Computed values

r2SCAN+rVV10 predicts that Ca3MgSc3Te8 in No. 166 has a nearest neighbours (Sc–Te) of 2.94 Å, a nearest neighbours (Mg–Te) of 2.99 Å and a nearest neighbours (Ca–Te) of 3.11 Å.
r²SCAN predicts that V11Ge8 in No. 62 has a nearest neighbours (V–V) of 2.41 Å, a nearest neighbours (Ge–Ge) of 2.43 Å and a nearest neighbours (V–Ge) of 2.49 Å.
r2SCAN+U+rVV10 gives TiCl2 (titanium(II) chloride) in No. 7 a nearest neighbours (Ti–Cl) of 2.53 Å.
r²SCAN gives SrCo4Al8 in No. 139 a nearest neighbours (Co–Co) of 2.49 Å, a nearest neighbours (Co–Al) of 2.53 Å and a nearest neighbours (Sr–Al) of 3.04 Å.
r²SCAN gives HfTiInC in P-3m1 a nearest neighbours (Ti–C) of 2.16 Å, a nearest neighbours (Hf–C) of 2.24 Å and a nearest neighbours (Ti–In) of 3.03 Å.
r²SCAN gives PrPtF7 in P21/c a nearest neighbours (Pt–F) of 1.94 Å and a nearest neighbours (Pr–F) of 2.29 Å.
r2SCAN+rVV10 gives Ti2Te3 in P-1 a nearest neighbours (Ti–Te) of 2.69 Å.
r2SCAN+rVV10 gives Rb5RuO4 in No. 129 a nearest neighbours (Ru–O) of 1.90 Å and a nearest neighbours (Rb–O) of 2.72 Å.
r²SCAN gives Pd2Pt6Ga in No. 136 a nearest neighbours (Pd–Ga) of 2.72 Å, a nearest neighbours (Pd–Pt) of 2.72 Å and a nearest neighbours (Pt–Pt) of 2.74 Å.
r2SCAN+rVV10 predicts that Rb3PaPu2Se6 in No. 12 has a nearest neighbours (Pa–Se) of 2.90 Å, a nearest neighbours (Pu–Se) of 2.98 Å and a nearest neighbours (Rb–Se) of 3.41 Å.
r²SCAN gives Hf6ZrIn in Amm2 a nearest neighbours (Hf–Hf) of 3.08 Å, a nearest neighbours (Hf–In) of 3.14 Å and a nearest neighbours (Hf–Zr) of 3.14 Å.
r²SCAN predicts that FePt5 in No. 189 has a nearest neighbours (Pt–Pt) of 2.76 Å and a nearest neighbours (Fe–Pt) of 2.77 Å.
r²SCAN gives KIn(CO3)2 in No. 148 a nearest neighbours (C–O) of 1.29 Å, a nearest neighbours (In–O) of 2.16 Å and a nearest neighbours (K–O) of 2.71 Å.
r²SCAN gives BaCF in No. 12 a nearest neighbours (C–C) of 1.25 Å and a nearest neighbours (Ba–F) of 2.65 Å.
r2SCAN+rVV10 predicts that K3Sr2NpS6 in No. 12 has a nearest neighbours (Np–S) of 2.64 Å, a nearest neighbours (Sr–S) of 2.97 Å and a nearest neighbours (K–S) of 3.12 Å.
r2SCAN+rVV10 predicts that RbFeNbTe3 in No. 11 has a nearest neighbours (Fe–Te) of 2.63 Å, a nearest neighbours (Nb–Te) of 2.74 Å and a nearest neighbours (Rb–Te) of 3.54 Å.
r2SCAN+U predicts that Ba5Gd8Co4O21 in I4/m has a nearest neighbours (Co–O) of 2.01 Å, a nearest neighbours (Gd–O) of 2.32 Å and a nearest neighbours (Ba–O) of 2.67 Å.
r²SCAN predicts that TiW in No. 65 has a nearest neighbours (Ti–W) of 2.74 Å.
r²SCAN predicts that KYBeF6 in No. 11 has a nearest neighbours (Be–F) of 1.53 Å, a nearest neighbours (Y–F) of 2.24 Å and a nearest neighbours (K–F) of 2.73 Å.
r2SCAN+rVV10 predicts that C14H18MgO in C2/c has a nearest neighbours (H–C) of 1.08 Å, a nearest neighbours (C–O) of 1.46 Å and a nearest neighbours (Mg–O) of 2.08 Å.
r²SCAN gives La2Pd3GaSi4 in No. 115 a nearest neighbours (Pd–Si) of 2.45 Å, a nearest neighbours (Ga–Si) of 2.55 Å and a nearest neighbours (La–Si) of 3.24 Å.
r²SCAN gives Sc2AlGe2 in No. 12 a nearest neighbours (Al–Ge) of 2.50 Å, a nearest neighbours (Ge–Ge) of 2.55 Å and a nearest neighbours (Sc–Ge) of 2.80 Å.
r²SCAN gives CuPdRhSe4 in No. 74 a nearest neighbours (Cu–Se) of 2.41 Å, a nearest neighbours (Rh–Se) of 2.48 Å and a nearest neighbours (Pd–Se) of 2.52 Å.
r2SCAN+rVV10 gives LiUBr2Cl4 in No. 5 a nearest neighbours (U–Cl) of 2.52 Å, a nearest neighbours (Li–Cl) of 2.54 Å and a nearest neighbours (Li–Br) of 2.65 Å.